Calculated properties

## L12 TaIr3 (311), 5.9 Å thin film
LDA results
remark: doubtful: it includes the strain energy of another functional's geometry
surface energy: 4.3 J/m2

## Co2Hf3Si4 (C2/m)
HSE06 results
density of states within about 0.4 eV of the Fermi level: 0.376 states/eV per atom

## Zn7Al (P-6m2), Cd substituting for Zn (site 3 of 3), 1 in 21
mTASK results
density of states within about 0.4 eV of the Fermi level: 0.183 states/eV per atom

## Ni5Si, (010) film, about 11 Å thick
LDA results
remark: doubtful
work function: 4.4 eV

## BaPbF6 (R-3)
PET-MAD-S 1.6 (machine-learned potential) results
lowest optical phonon at the zone centre (negative if imaginary): 92.36 cm⁻¹

## corundum-type indium sesquioxide (R-3c), Li on the In site (Li_In), sublattice concentration 1/12
PBEsol results
calculated widest gap near the Fermi level: 1.236 eV
calculated gap between filled and empty levels: 0.000 eV
experiment: undoped In2O3 (corundum (α), R-3c): optical gap = 3.7 eV

## chalcopyrite cadmium germanium diarsenide (I-42d), Zn on the Cd site (Zn_Cd), sublattice concentration 1/10
r²SCAN results
lattice constant a: 5.947 Å
lattice constant c: 11.30 Å
mean distance from the doped site to its 4 nearest neighbours: 2.498 Å
change in volume per atom: -1.085 %

## MgScIrNi (110) (F-43m), 11.0 Å thin film
HSE06 results
remark: doubtful: it includes the strain energy of another functional's geometry
surface energy: 1.6 J/m2

## Pd6CuBi (P4/mmm), neutral Pd-on-Bi antisite (Pd_Bi), supercell size: 32 atoms, reference: pure elements
HSE06 results
remark: doubtful: it includes the strain energy of another functional's geometry
defect formation energy: 1.5 eV

## Ru3CuAl8 (010) (Immm), 4.2 Å thin film
r2SCAN+SOC results
density of states within about 0.2 eV of the Fermi level: 0.381 states/eV per atom

## SrNbO3 (100) (I4/mcm), 11.3 Å thin film
HSE06 results
remark: doubtful: it includes the strain energy of another functional's geometry
surface energy: 1.3 J/m2

## Sc4IrCo2 (R-3m), Zn on the Co site (Zn_Co), sublattice concentration 1/8
HSE06 results
substitution energy: -1.0 eV

## MgLaZnIn (110) (F-43m), 10.2 Å thin film
r²SCAN results
surface energy: 0.8 J/m2

## Zr3Zn2O (P4132)
PBEsol results
density of states within about 0.4 eV of the Fermi level: 0.731 states/eV per atom
shear modulus (Hill average): 75.68 GPa
Young's modulus (Hill average): 192.6 GPa
elastic constant C11: 242.4 GPa
elastic constant C12: 90.36 GPa
elastic constant C44: 75.44 GPa

## HfTe2 (P63mc)
HSE06+D3(BJ) results
remark: doubtful
density of states within about 0.4 eV of the Fermi level: 0.129 states/eV per atom

## lanthanum aluminum germanide (P-6m2), neutral vacant La site (Va_La), supercell size: 24 atoms, reference: pure elements
PBEsol results
defect formation energy: 3.9 eV

## AlGa3Se6 (Cm)
HSE06 results
density: 4.154 g/cm³
mean distance to the nearest neighbour: 2.381 Å
lattice constant a: 13.22 Å
lattice constant b: 7.142 Å
lattice constant c: 7.108 Å
β of the conventional cell: 122.2 °

## Cd2Hg2ZnSe5 (Cm)
PBEsol results
energy of formation: -0.4 eV/atom

## YRhPdIn (110) (F-43m), 9.4 Å thin film
HSE06 results
density of states within about 0.2 eV of the Fermi level: 0.442 states/eV per atom

## Ba4SiCl4 (110) (C2/m), 13.2 Å thin film
r²SCAN results
calculated band gap: 0.9 eV

## YPd4Zn8 (C2/m), neutral vacant Pd site (Va_Pd) (site 2 of 2), supercell of 26 atoms
SG4 results
density of states within about 0.4 eV of the Fermi level: 0.471 states/eV per atom

## ScZrTi2P2 (I4mm), B on the P site (B_P) (next to 4 Sc, 4 Ti and 1 Zr), sublattice concentration 1/10
PBEsol results
density of states within about 0.4 eV of the Fermi level: 0.779 states/eV per atom

## USbTe (100) (P4/nmm), 8.5 Å thin film
MACE-MPA-0 (machine-learned potential) results
surface energy: 0.7 J/m2

## D022 VPt3 (I4/mmm), Cd substituting for V, 1 in 8
PBEsol results
density of states within about 0.4 eV of the Fermi level: 0.934 states/eV per atom